DFT results

PtCu₃Zn₄ in Pmma, gallium-on-zinc substitution (site 2 of 2), substituted fraction x = 1/16 | DFT-HSE06 | substitution energy E_sub: -0.2 eV
Sr₂Pd (100) surface in I4/mcm, t_film = 7.4 Å | SCAN+rVV10 | calculated bandgap energy: 0.0 eV
Li₄MgZnCd₂As₄ in I4̄2m | DFT (LDA) | atomic volume: 19 Å³ per atom
MgNi₄Zn in F4̄3m, neutral nickel antisite on the zinc site, supercell size: 24 atoms, reference: pure elements | DFT-PBEsol | energy of formation: 0.7 eV
CaNiSb₂ (100) surface in P4/nmm, t_film = 10.8 Å | mBEEF (remark: doubtful) | density of states within about 0.2 eV of the Fermi energy: 0.625 states/eV per atom
Y₅InAl₄ (110) surface in P4/mmm, t_film = 7.6 Å | DFT-r2SCAN | density of states within about 0.2 eV of the Fermi energy: 0.943 states/eV per atom
Pd2Ge3 in Pnma, (001) surface, 9.5 Å film | r²SCAN+SOC (remark: doubtful: it includes the strain energy of another functional's geometry) | E_surf: 1.1 J m⁻²
GaSBr in Pmn2₁ | HSE06+D3 | atomic volume: 27 Å³ per atom
stannite-type Cu₂HgSiTe₄, platinum-on-copper substitution, substituted fraction x = 1/8 | PET-OMAD-S+D3(BJ) (machine-learned potential) | substitution energy E_sub: 0.6 eV
GaAl₂N₂P in P3m1, lead-on-aluminum substitution (site 3 of 4), substituted fraction x = 1/16 | DFT-r2SCAN | a-axis length: 3.367 angstrom | unit cell dimension c: 16.89 angstrom | doped-site bond distance d_avg, averaged over the 3 nearest neighbours: 2.384 angstrom | change in average atomic volume: 2.282 %
Ti3MoC3 in Cmcm, (001) surface, 10.7 Å film | BEEF-vdW (remark: doubtful: it includes the strain energy of another functional's geometry) | E_surf: 1.8 J m⁻²
Co₈N (111) surface in Fm3̄m, t_film = 4.1 Å | DFT-r2SCAN (remark: doubtful: it includes the strain energy of another functional's geometry) | E_surf: 2.3 J m⁻²